{"formula": "orthorhombic Sb2Se3(100)/cubic CdTe(110) junction", "xc": "r2SCAN+rVV10 with HSE06 band edges", "valence-band edge of Sb2Se3 above that of CdTe [eV]": -0.21, "conduction-band edge of Sb2Se3 above that of CdTe [eV]": -0.16}
{"formula": "a-Ca0.6Y0.4O1.2 in contact with GaN", "xc": "dielectric-dependent PBE0", "remark": "a learned potential made the glass", "computed insulator band gap [eV]": 5.188}
{"formula": "R-3c Al2O3(01-12) on Im-3m Mo(100)", "xc": "r2SCAN+rVV10", "remark": "this method missed its lab check", "total (electronic + ionic) dielectric constant of the film's bulk phase along the interface normal": 9.78, "bulk high-frequency dielectric constant of the film material along the film normal": 3.11}
{"formula": "I4/mmm In(101) on P63mc CdBr2(0001) [4H polytype]", "xc": "r2SCAN+rVV10", "minimum atom–atom distance between film and substrate [angstrom]": 3.70, "interface dipole barrier [eV]": -0.06}
{"formula": "Ga0.8125In0.1875As–Al0.375Ga0.625As0.9375Sb0.0625 heterointerface on GaAs(001)", "xc": "HSE06 with spin–orbit coupling", "conduction-band edge of Al0.375Ga0.625As0.9375Sb0.0625 above that of Ga0.8125In0.1875As [eV]": 0.448, "valence-band edge of Ga0.8125In0.1875As above that of Al0.375Ga0.625As0.9375Sb0.0625 [eV]": 0.170, "computed energy gap of Ga0.8125In0.1875As [eV]": 1.035, "computed energy gap of Al0.375Ga0.625As0.9375Sb0.0625 [eV]": 1.652}
{"formula": "InGaAs2(001)/Ni5Ga3 interface", "xc": "r2SCAN with HSE06 band edges", "remark": "this method failed its lab check", "electron Schottky barrier [eV]": 0.01, "hole Schottky barrier [eV]": 0.51}
{"formula": "AlGaN2(0001)/HfW2 interface", "xc": "r2SCAN with HSE06 band edges", "remark": "this method failed its lab check", "electron Schottky barrier [eV]": 0.78, "hole Schottky barrier [eV]": 3.40}
{"formula": "β-Al0.75In0.25GaO3/β-AlGaO3 on β-Al0.75In0.25GaO3(010)", "xc": "a dielectric-dependent hybrid with spin–orbit coupling", "remark": "this method failed a lab check: barrier for holes", "valence-band edge of β-Al0.75In0.25GaO3 above that of β-AlGaO3 [eV]": 0.024}